Computed values

intermetallic Ta$_{5}$Cr$_{4}$ (space group #139) by SOGGA -> DOS within ~0.2 eV of E$_{F}$ 0.883 states/eV per atom
barium copper cadmium telluride Ba$_{2}$Cu$_{2}$Cd$_{2}$Te$_{5}$ (space group #1), under 1 GPa pressure by HSE06 hybrid DFT -> lattice parameter a 7.795 Å, unit cell dimension b 9.163 Å, lattice parameter c 10.96 Å, D$_{calc}$ 6.113 g cm⁻³, average distance from each atom to its closest neighbor 2.803 Å, shortest Cd nearest-neighbour distance 2.763 Å
Cu3MnO4 (space group Cmmm) by r2SCAN meta-GGA -> formation enthalpy -1.0 eV per atom
iron gold silicide Fe$_{2}$Au$_{5}$Si (space group #55), constrained to the Fe$_{2}$Rh$_{5}$Si lattice by r2SCAN meta-GGA -> DOS within ~0.4 eV of E$_{F}$ 0.464 states/eV per atom, spin polarization near E$_{F}$ -44.69 %, Voigt–Reuss–Hill shear modulus 63.30 GPa, Hill-averaged Young's modulus 179.3 GPa, largest single-site spin moment (m$_{max}$) 2.900 μ_B, Voigt-Reuss-Hill Poisson ratio ν$_{VRH}$ 0.416
intermetallic CrRhPtPd (space group #99), -3% biaxial strain parallel to (100) by r2SCAN meta-GGA -> lattice parameter c 7.503 Å, D$_{calc}$ 13.82 g cm⁻³, average distance from each atom to its closest neighbor 2.603 Å, shortest Pd nearest-neighbour distance 2.632 Å, first-shell Pd bond distance (max.) 2.785 Å, strain component in the direction normal to (100) 2.286 %
Y$_{5}$SiSe$_{4}$ (space group #87) by DFT-LDA -> mean atomic volume 23 Å3/atom
intermetallic MnPt$_{7}$ (space group #65) by DFT (PBEsol) -> net spin moment 0.5 μB/atom
C$_{7}$H$_{4}$Br$_{2}$S (space group #11) by rVV10 -> formation enthalpy 0.0 eV per atom